Simulation summary

[r²SCAN+rVV10] hydrogen-covered (000-1) surface of 4H-SiC, reaction SiH3(g) + H* → SiH4(g) (abstraction by a radical) at a surface C atom, simulation box cross-sectional area: 0.98 nm2 (remark: its k-points omit Γ, so the gap may be too wide): E_LUMO of the reacted slab vs. vacuum (any gas-phase product removed) = -2.98 eV
[harmonic transition-state theory on r²SCAN+rVV10//rev-vdW-DF2] CH3CH* → CH2CH* + H* on the Si-terminated C54-TiSi2(111) surface (remark: the same calculation in rev-vdW-DF2 missed its lab check on barriers): decadic logarithm of the forward rate coefficient in s⁻¹ at 200 °C = 7.5, decadic logarithm of the forward rate coefficient in s⁻¹ at 300 °C = 8.5, decadic logarithm of the forward rate coefficient in s⁻¹ at 400 °C = 9.1, log10(k_rev/s⁻¹) at 300 °C, per site at unit coverages = 7.5
[DFT-LDA] t-phase Hf0.5Zr0.5O2 (P42/nmc) with 3.12% Sr (cation-site basis) and 1.56% compensating O vacancies (O-site basis), in-plane lattice fixed to the polar phase's (001) plane at -1% biaxial strain, most stable orientation of this phase, one Zr16Hf15SrO63 special quasirandom structure (remark: not checked against measurements): one third of the trace of the optical dielectric tensor = 5.34
[GGA-PBEsol] Pca2₁ Hf0.5Zr0.5O2 with 6.25% Ge on the cation sites, (111)-oriented film, ε = +2% (biaxial), one Hf15Zr15Ge2O64 special quasirandom structure, monodomain, x1 along the long cell axis, x3 along P referenced to fluorite (remark: not checked against measurements; functionals disagree widely): substrate-clamped piezoelectric constant d33,f in the out-of-plane direction = -0.15 pm/V
[r²SCAN+rVV10] adsorbate-free α-Al2O3(0001), reaction Al* + CH3OH(g) → Al(OCH3)* + H* (on O) at a top Al atom (originally bonded to 3 O), periodic surface cell, 1.37 nm² in area (remark: not checked against measurements): reaction energy of the ligand uptake step = -1.79 eV
[r²SCAN] NbSi2 in P6222, off-center N on Nb's site: ΔV_rel, 243-site supercell = 0.9 Å3, d_min(defect–Si) = 1.72 Å, distance of the N defect atom from the centre of its site = 1.44 Å, Bader net charge of the nitrogen atom forming the defect = -2.12 e
[HSE] sinoite (disilicon dinitride oxide), substitutional Re impurity at the Si site (remark: a charge may not be stable; the carriers may be the host's own): lowest charge state that is stable = -4 e
[HSE] oxygen vacancy near the interface of silicon (111) with SiO2, interface 2, depth 5.6 Å into a-SiO2, 2 silicon neighbors (remark: one site in one model): net spin moment of the cell at charge +2 = 0.00 μB, shortest Si-Si distance across the vacancy in charge state +2 = 4.66 Å